Computed values

- bare Ru(0001), tricarbonyl(trimethylenemethane)ruthenium adsorbed on a full inhibitor layer of benzaldehyde (bound by benzaldehyde → C7H5O* + ½ H2; 2.5 per nm²), less one molecule per cell,, 1.57 nm² cell: rev-vdW-DF2//r2SCAN+rVV10 (remark: not checked against measurements; it binds more strongly between the inhibitors) molecular adsorption energy (negative if bound) -0.65 eV
- pseudomorphic Hf on bare TiN(100), 3 monolayers: r2SCAN+rVV10 electron work function 4.30 eV, closest film–substrate contact to N, first film layer 2.20 angstrom, unsigned Hirshfeld spin moment per atom in the outermost layer 0.40 μ_B, surface d-band center vs. EF, top layer 1.72 eV
- clean Si(001)-2×1, with one P atom just under the site, reaction AsH3(g) → AsH2* + H* (dissociative adsorption) at the two atoms of one dimer (bare Si and bare Si), 2.36 nm² cell: transition-state theory on rev-vdW-DF2//r2SCAN+rVV10 (remark: r2SCAN+rVV10 missed its lab check on barriers; a lower path may exist) log rate (base 10, s⁻¹ per free site) with the gas at 1 Torr as the initial state, at 400 °C 3.7, log rate (base 10, s⁻¹ per free site) with the gas at 1 Torr as the initial state, at 600 °C 3.4, log rate (base 10, s⁻¹ per free site) with the gas at 1 Torr as the initial state, at 800 °C 3.2, log rate (base 10, s⁻¹ per free site) with the gas at 1 Torr as the initial state, at 1000 °C 3.1
- NH2/NH-terminated β-Si3N4(0001) (6.0 NH2 nm⁻², 6.0 NH nm⁻²), reaction N-AlMe2* + NH3 → N-AlMe(NH2)* + CH4 (co-reactant's ligand exchange; following N-H* + AlMe3 → N-AlMe2* + CH4; the grafted Al is bonded to one N and two NH2 of the surface), 1.50 nm² simulation cell: r2SCAN+rVV10 zero-point energy correction to the activation energy from the adsorbed state -0.05 eV, ΔZPE of the transition state relative to the separated reactants 0.03 eV, zero-point vibrational contribution to ΔE_ads in the pre-reaction state 0.08 eV, zero-point energy correction to the reaction energy from the separated reactants to the separated products 0.01 eV
- free-standing Hf0.5Zr0.5O2 slab (parent phase: tetragonal P42/nmc, orientation: (110), cation layers: 6), Miller indices referred to a 3.6 × 3.6 × 5.2 Å cell, alternating Hf and Zr planes, 2 H2O adsorbed per 26 Å² cell on each surface: r2SCAN on r2SCAN+rVV10 geometries (remark: the same calculation in r2SCAN+rVV10 missed its lab check; it may have no barrier to the lower form; only metastable) surface energy σ (mean of both faces, relative to the crystal and free H2O at 0 K) -0.3 J/m^2, average adsorption energy E_ads per H2O molecule, referenced to the clean slab (negative if favourable) -1.793 eV
- m-phase HfO2 (P21/c) containing barium at 3.12% and niobium at 6.25% of all cations, zero pressure, one Hf29Nb2BaO64 SQS: DFT (PBEsol) mean static relative permittivity at constant strain 20.0, minimum principal value of the static relative permittivity tensor at fixed strain 15.9, ε2^S (static, ε1^S ≤ ε2^S ≤ ε3^S, principal values) 21.1, highest principal static relative permittivity at constant strain 23.0
- transition state for the gas-phase addition reaction WOCl4 + HCl → W(OH)Cl5, S = 0 pathway: ωB97X-D3(BJ) breaking H–Cl bond length 1.54 angstrom, Mayer bond order (MBO) of the H–Cl bond being broken 0.53, interatomic distance R(W-Cl) of the incipient bond 2.61 angstrom, Mayer bond order of the forming W-Cl bond 0.56, interatomic distance R(H-O) of the incipient bond 1.25 angstrom, Mayer bond order of the forming H-O bond 0.39
- two-atom system of uncharged He and W in free space, lowest-lying state found, classical elastic scattering, repulsive part of the interaction, vs. relative kinetic energy: scalar-relativistic ωB97M-V (remark: not checked against measurements) momentum-transfer cross section at 100 eV 1.73 Å², momentum-transfer cross section at 300 eV 0.904 Å², momentum-transfer cross section at 1000 eV 0.389 Å², momentum-transfer cross section at 3000 eV 0.156 Å²